DFT results

compound & system & method & remark & lowest principal component of the activation elastic dipole tensor, transition state minus the orientation average of the ground state (positive if the crystal expands) [eV] & intermediate principal component of the activation elastic dipole, saddle point minus orientation-averaged ground state (positive if it expands the crystal) [eV] & highest principal value of the activation elastic dipole tensor (saddle point minus orientation-averaged ground state, positive for expansion) [eV] \\
\hline
alpha-Ta & vacancy-mediated niobium diffusion on the tantalum sublattice, path: the lowest for long-range travel & PBEsol & a rival form or path lies close; this method missed its lab check & -3.9 & 2.6 & 3.3 \\